{"formula": "monoclinic (P21/c) ZrO2 with Ge on 6.25% of the cation sites and Ti on 6.25% of the cation sites", "case": "stress-free, one quasi-random Zr28Ge2Ti2O64 cell", "xc": "r²SCAN+rVV10", "average Bader charge of Ge [e]": 2.51, "average Bader charge of Zr [e]": 2.68, "average Bader charge of Ti [e]": 2.36, "average Bader charge of O [e]": -1.33}